Calculated properties

| crystal | space group | system | method | remark | typical Cl–Cl nearest-neighbor distance [Å] | typical dNN(Cl→Cu) [Å] | typical dNN(Cl→Al) [Å] | typical Cu–Cu nearest-neighbor distance [Å] | typical dNN(Cu→Al) [Å] | typical Al–Al nearest-neighbor distance [Å] |
|---|---|---|---|---|---|---|---|---|---|---|
| CuAl2 | I4/mcm | randomly placed Cl atoms on Al sites, 6.2 per 100 lattice sites, or 9% of the Al sites | DFT (PBEsol) | the lattice partly rebuilt itself on relaxing | 3.33 | 2.62 | 2.39 | 2.43 | 2.48 | 2.72 |